r2SCAN+rVV10 run on BaMgCu (P4/nmm), constrained to the BaMgAu lattice finished: density of states within about 0.2 eV of the Fermi level = 0.766 states/eV per atom
DFT-LDA run on BaPdPb3 (I4mm) (remark: doubtful) finished: density of states within about 0.2 eV of the Fermi level = 0.354 states/eV per atom
DFT-LDA run on MnFeGe2 (P4/mmm) finished: density of states within about 0.2 eV of the Fermi level = 0.855 states/eV per atom, mean Fermi velocity = 2.842 10⁵ m/s, spin polarisation near the Fermi level = -36.78 %, largest spin moment on one atom = 0.665 μB
DFT (PBEsol) run on Bi2RuFeO6 (P4/mmm) finished: density of states within about 0.2 eV of the Fermi level = 0.459 states/eV per atom, spin polarisation near the Fermi level = -49.15 %, largest spin moment on one atom = 3.326 μB